At the rev-vdW-DF2 level, 5-layer MoS₂ with AbA CaC AcA CaC AbA stacking (registry given bottom first, anions in caps) (remark: not checked against measurements) shows a vdW gap d_vdW between layers 1 and 2 from the bottom (atomic plane to atomic plane) of 3.019 Å, a vdW gap d_vdW between layers 2 and 3 from the bottom (atomic plane to atomic plane) of 3.041 Å, a vdW gap d_vdW between layers 3 and 4 from the bottom (atomic plane to atomic plane) of 3.041 Å and a vdW gap d_vdW between layers 4 and 5 from the bottom (atomic plane to atomic plane) of 3.019 Å.
At the LDA level, a 5-layer stack of WS2 in AbA CaC AbA BaB AcA stacking (registry given bottom first, anions in caps) (remark: not checked against measurements) shows a vdW gap d_vdW between layers 1 and 2 from the bottom (atomic plane to atomic plane) of 2.940 Å, a vdW gap d_vdW between layers 2 and 3 from the bottom (atomic plane to atomic plane) of 2.945 Å, a vdW gap d_vdW between layers 3 and 4 from the bottom (atomic plane to atomic plane) of 2.948 Å and a vdW gap d_vdW between layers 4 and 5 from the bottom (atomic plane to atomic plane) of 2.939 Å.
At the r²SCAN+rVV10 level, a 5-layer stack of BN in Ab Ca Bc Cb Bc stacking (registry given bottom first, anions in caps) shows a vdW gap d_vdW between layers 1 and 2 from the bottom (atomic plane to atomic plane) of 3.277 Å, a vdW gap d_vdW between layers 2 and 3 from the bottom (atomic plane to atomic plane) of 3.261 Å, a vdW gap d_vdW between layers 3 and 4 from the bottom (atomic plane to atomic plane) of 3.269 Å and a vdW gap d_vdW between layers 4 and 5 from the bottom (atomic plane to atomic plane) of 3.285 Å.
At the r²SCAN+rVV10 level, a 5-layer stack of WSe2 in AbA BcB CaC AcA CaC stacking (registry given bottom first, anions in caps) shows a vdW gap d_vdW between layers 1 and 2 from the bottom (atomic plane to atomic plane) of 3.279 Å, a vdW gap d_vdW between layers 2 and 3 from the bottom (atomic plane to atomic plane) of 3.272 Å, a vdW gap d_vdW between layers 3 and 4 from the bottom (atomic plane to atomic plane) of 3.260 Å and a vdW gap d_vdW between layers 4 and 5 from the bottom (atomic plane to atomic plane) of 3.267 Å.